First-principles data

MACE-MPA-0+D3(BJ) (machine-learned potential) run on HfSi₂O₆ in C222 finished: volume = 17 Å³/atom
MACE-MPA-0 (machine-learned potential) run on MnCu5 in P2/m, +0.75% uniaxial strain along [001] finished: volume = 12 Å³/atom
GGA-PBEsol run on Y₂OSe₂ in Pnma finished: volume = 21 Å³/atom
GGA-PBE run on SnTiCaSrO₆ in I4̄, biaxially strained by -1.5% in the (100) plane finished: volume = 12 Å³/atom
PET-MAD-S 1.6 (machine-learned potential) run on MoW₂O₉ in Cmmm, under uniaxial strain of +1% in the [010] direction finished: volume = 15 Å³/atom
GGA-PBEsol run on SiGe in R-3m finished: volume = 21 Å³/atom
r²SCAN run on C15 Pt₂Ca finished: volume = 19 Å³/atom
GGA-PBEsol run on Li₂AgNaH₈N₄ in C2, under uniaxial strain of +1.2% in the [001] direction finished: volume = 10 Å³/atom